Pu2Rh2In (P4/mbm) | DFT (LDA) | heat of formation -0.5 eV per atom
Pd₈Ag (I4/mmm), (110) surface, 11.7 Å thick film | EAM (force field) | surface energy per unit area 1.7 J/m²
ScSbSe₂Te (P1), Sn dopant on a Sb site (next to 6 Se), 1 of 6 replaced | r2SCAN+D3(BJ) (remark: doubtful: it includes the strain energy of another functional's geometry) | substitution energy -0.2 eV
Cs₃As₂Cl₉ (P3̄m1), Ba dopant on a Cs site (site 2 of 2), 1 of 6 replaced | DFT (LDA) | total spin magnetic moment of the cell 1 Bohr magnetons | largest local magnetic moment (spin contribution) 0.633 Bohr magnetons
La₃RhPt₂Sn₃ (P6̄2m), (101̄0) surface, 19.7 Å thick film | DFT-PBEsol | surface energy per unit area 1.2 J/m²
Sr4AuN2I (R-3m), neutral Sr vacancy (site 2 of 2), 32-atom cell | DFT-r2SCAN | total spin magnetic moment of the cell 2 Bohr magnetons | largest local magnetic moment (spin contribution) 0.629 Bohr magnetons
double perovskite LiLa₂ReO₆, (010) surface, 11.3 Å thick film | DFT-HSE06 | calculated energy band gap 1.6 eV
PuO2 (Fm-3m), N substituting for O, 1 in 16 | DFT-HSE06 (remark: doubtful: the cells may be in different spin or electronic states, so their differences needn't come from the stated change) | N(E) within ~0.4 eV of EF 0.167 states/eV per atom
Bi3SbS6 (Cmc21) | r2SCAN+D3(BJ) | calculated energy band gap 1.5 eV
TaPd2Zn, (110) film, about 8 Å thick | DFT-PBEsol | N(E) within ~0.2 eV of EF 0.685 states/eV per atom
Cd₈Se₅Te₃ (P3m1), neutral Se-site vacancy (site 5 of 5), 48-site supercell | DFT-r2SCAN | mean radial displacement of the defect's first coordination shell (positive outward) -0.428 Å | greatest distance moved by any host atom 1.020 Å
CaZrV₂O₈ (I4̄m2), (100) surface, 3.5 Å thick film | HISS+SOC (remark: doubtful: it includes the strain energy of another functional's geometry) | surface energy per unit area 0.7 J/m²